DFT (r2SCAN) gives ScAu2 (space group I4/mmm) a volume of 18.3 A^3/atom.
DFT (r2SCAN) gives the (101) surface of In2GeS (space group I-42d) an E_surf of 0.62 J m⁻².